Calculated properties

1. Ti2NiAu (P4mm), Cu substituting for Ni, 1 in 8: r2SCAN meta-GGA unit cell dimension a 3.172 Å, c-axis lattice parameter 6.020 Å, mean dopant–neighbour distance over the 14 closest atoms 2.856 Å, volumetric strain based on volume per atom 0.302 %
2. HfAuIn (P-6m2): r2SCAN meta-GGA unit cell dimension a 4.684 Å, c-axis lattice parameter 3.148 Å